Computed values

* ScAl3 (Pm-3m), free-standing (111) slab, 3.07 nm thick,, 13 atomic planes, ordered array of 3.5 O adatoms per nm² on the upper surface: r²SCAN O height above the topmost atom of the film 0.76 Å, minimum distance between adsorbed O and its nearest Al neighbor 1.82 Å, minimum distance between adsorbed O and its nearest Sc neighbor 2.04 Å